Al2CuNiRu(100) surface (space group I4mm, #107), film thickness 4.4 Å by SevenNet-0 (machine-learned potential) => surface formation energy 2.08 J m⁻²
Pt5Rh6Ta(010) surface (space group Cmmm, #65), film thickness 5.8 Å by mBEEF (remark: doubtful: it includes the strain energy of another functional's geometry) => surface formation energy 2.08 J m⁻²
YTlGeBr6 (space group P312), (11-20) surface, 10.8 Å film by GGA-PBEsol => surface formation energy 0.19 J m⁻²
AlNbO4 (aluminum niobate) (space group P2/c, #13), (001)-oriented surface, film thickness 12.2 Å by r²SCAN => surface formation energy 1.57 J m⁻²
BaIrZr(100) surface (space group P4/nmm, #129), film thickness 14.0 Å by LDA (remark: doubtful: it includes the strain energy of another functional's geometry) => surface formation energy 1.14 J m⁻²
Co5Ga6(001) surface (space group Immm, #71), film thickness 12.0 Å by SOGGA (remark: doubtful: it includes the strain energy of another functional's geometry) => surface formation energy 1.83 J m⁻²
MnP-type iridium monosilicide(010) surface (space group Pnma, #62), film thickness 6.5 Å by SevenNet-l3i5 (machine-learned potential) => surface formation energy 1.44 J m⁻²
Ge2Ru2Y(100) surface (space group I4/mmm, #139), film thickness 8.4 Å by PET-OMat-S (machine-learned potential) => surface formation energy 1.84 J m⁻²
CoGaNiTi(110) surface (space group F-43m, #216), film thickness 8.2 Å by MACE-MPA-0 (machine-learned potential) => surface formation energy 1.75 J m⁻²
Ta5TiW6(001) surface (space group Immm, #71), film thickness 20.3 Å by HSE (remark: doubtful: it includes the strain energy of another functional's geometry) => surface formation energy 3.13 J m⁻²
Hf2N3V(10-10) surface (space group P-3m1, #164), film thickness 5.4 Å by HSE12+SOC (remark: doubtful: it includes the strain energy of another functional's geometry) => surface formation energy 2.20 J m⁻²
MnIr2Co (space group I-4m2), (100) surface, 5.5 Å film by MACE-MPA-0 (machine-learned potential) => surface formation energy 2.51 J m⁻²
TiAs (titanium arsenide) (space group P2_13, #198), (001)-oriented surface, film thickness 12.5 Å by GGA-PBEsol => surface formation energy 1.42 J m⁻²
AsAuTe(100) surface (space group C2/m, #12), film thickness 5.9 Å by MACE-MPA-0 (machine-learned potential) => surface formation energy 0.12 J m⁻²
BaAg2GaGe (space group P4/nmm), (100) surface, 9.1 Å film by HSEsol (remark: doubtful: it includes the strain energy of another functional's geometry) => surface formation energy 0.87 J m⁻²
Bi2NTi6(0001) surface (space group P-3m1, #164), film thickness 4.8 Å by r²SCAN => surface formation energy 1.45 J m⁻²
Al3LaSc2(110) surface (space group P4/mmm, #123), film thickness 7.3 Å by mBEEF (remark: doubtful: it includes the strain energy of another functional's geometry) => surface formation energy 1.14 J m⁻²
MgO4Ru(001) surface (space group P2_1/c, #14), film thickness 7.5 Å by GGA-PBEsol => surface formation energy 1.18 J m⁻²
BaGaGeH(11-20) surface (space group P3m1, #156), film thickness 8.6 Å by r2SCAN+D3(BJ) => surface formation energy 0.87 J m⁻²
MgGa2Te4 (space group I-42m), (101) surface, 21.4 Å film by MACE-MPA-0 (machine-learned potential) => surface formation energy 0.23 J m⁻²
MoTa(100) surface (space group P4/nmm, #129), film thickness 9.6 Å by vdW-DF3-opt1 (remark: doubtful: it includes the strain energy of another functional's geometry) => surface formation energy 3.61 J m⁻²
RuTi3(110) surface (space group Fm-3m, #225), film thickness 4.4 Å by PET-OMat-S (machine-learned potential) => surface formation energy 1.66 J m⁻²
Co5MoTi6(001) surface (space group Immm, #71), film thickness 12.6 Å by EAM (force field) => surface formation energy 1.63 J m⁻²
Ag3Au4In2(001) surface (space group C2/m, #12), film thickness 8.4 Å by TM (remark: doubtful: it includes the strain energy of another functional's geometry) => surface formation energy 1.34 J m⁻²